formula	space group	system	theory	mean outward displacement of first-shell atoms from the defect site [Å]	largest host-atom relaxation distance [Å]
Ba2La2NiTe2O12	R-3	neutral La vacancy, 38-atom cell	r2SCAN	0.168	0.256
Mo3NbTa4	Pmmm	neutral Mo antisite on the Ta site (Mo_Ta) (next to 4 Mo and 4 Nb), 32-atom cell	r2SCAN	-0.039	0.059
Al2Ni9Ge	P4/mmm	neutral Ni-site vacancy (V_Ni) (site 1 of 4), 48-atom cell	r2SCAN	-0.030	0.037
Al5N4As	Cm	neutral Al-site vacancy (V_Al) (next to 3 N), 30-atom cell	r2SCAN	0.251	0.549